Calculated properties

We ran MACE-MPA-0 (machine-learned potential) on Ru₃ZrHf₂Ge₂Si (space group Amm2, No. 38) (remark: doubtful: the cell and its end members may not have kept one structure) and found that its energy of mixing from Hf3Ru3Ge2Si and Zr3Ru3Ge2Si in the P-62m structure is -0.508 meV/atom.